## (-111) surface of monoclinic HfO2, bare at first, then loaded with 5.3 HCl per nm², removal of one surface atom as H2O(g), periodic surface cell, 1.31 nm² in area
RPBE//r2SCAN+rVV10 results
remark: not checked against measurements; a rebuilt layer, which a real surface needn't reach; an upper bound
removal energy (at the easiest site found, with any ligands taken from the surface): 0.53 eV